In4Al3P2Sb5 [R3m]
functional: MACE-MPA-0 (machine-learned potential)
atomic volume: 30 Å³ per atom